DFT results

Q: What does DFT-r2SCAN give for Ti4Al2Bi intermetallic in Fmmm, No. 69?
A: The volumetric mass density is 5.59 g/cc, the energy relative to competing phases is 156 meV atom⁻¹, the energy of cohesion is 4.24 eV/atom and the DOS at E_F is 0.68 per eV per atom.

Task: estimate the DFT-HSE06 result for AlSiTe in R-3m, No. 166.
Answer: calculated E_gap 1.5 eV

Task: estimate the DFT-r2SCAN result for the calcium lead titanium oxide Ca3PbTi4O12 in R-3, No. 148.
Answer: volumetric mass density 4.49 g/cc, energy relative to competing phases 44 meV atom⁻¹ and energy of cohesion 6.27 eV/atom

Task: estimate the derived from HSE06, and from the study of self-trapping (r2SCAN, with the carrier's self-interaction removed), with any spin-orbit correction result for Ba2Sr3O(O2)4 in C2, No. 5.
Answer: calculated energy gap, corrected for any spin-orbit coupling, minus the depth of the self-trapped hole (STH) state measured from the VBM 1.90 eV

Q: What does DFT-r2SCAN give for the calcium gold arsenide CaAuAs in P63/mmc, No. 194?
A: The rigidity modulus is 32 GPa and the Young modulus is 84 GPa.

Task: estimate the DFT-HSE06 result for the lead platinum sulfide Pb15PtS32 in C2, No. 5 (no spin).
Answer: atomic volume 24 Å3/atom

Task: estimate the DFT-r2SCAN result for Zn19Sn(CN2)20 in P1.
Answer: rigidity modulus 22 GPa and Young modulus 59 GPa

Q: What does RPBE give for a (0001)-oriented surface of CaNi5Pt42 intermetallic in P-3m1, No. 164?
A: The DFT (RPBE) adsorption energy for H* is -0.47 eV, the *OH adsorption energy ΔE from RPBE is 0.15 eV and the difference in adsorption energy (H minus OH) calculated with the RPBE functional is -0.63 eV.

Q: What does DFT-r2SCAN give for the chromium beryllium silicide Cr2Be3Si in P4332, No. 212 (no spin)?
A: The rigidity modulus is 165 GPa and the Young modulus is 390 GPa.

Task: estimate the DFT-PBEsol result for the thallium titanium fluoride Tl2TiF6 in P-3m1, No. 164.
Answer: magnetic moment per atom 0.0 μB per atom

Task: estimate the DFT-r2SCAN result for a neutral Ni vacancy in Ni2Pd3Be3 in P4/mmm.
Answer: total magnetic moment difference (cell with one vacancy minus perfect cell) 0.00 μB

Q: What does r2SCAN+rVV10 give for Sb2AsS2(20-1) in C2/m, No. 12?
A: The depth of the conduction band minimum below the vacuum level in semilocal DFT is 4.02 eV and the E_vac − E_VBM (semilocal DFT) is 4.15 eV.

Q: What does DFT-r2SCAN give for HgCd2ZnO4 in Pc?
A: The formation energy per atom is -1.1 eV/atom.

Task: estimate the HSE06+D3 result for CaGa4(OH)2S4 in P-3m1, No. 164.
Answer: formation energy per atom -1.2 eV/atom

Q: What does DFT-r2SCAN give for Ba7LaMnNb15O48 in P1, No. 1?
A: The volumetric mass density is 5.53 g/cc, the energy relative to competing phases is 19 meV atom⁻¹ and the energy of cohesion is 6.61 eV/atom.

Task: estimate the DFT-r2SCAN result for a (010)-oriented surface of TaW2Mo intermetallic in Immm, No. 71.
Answer: E_vac − E_F 4.7 eV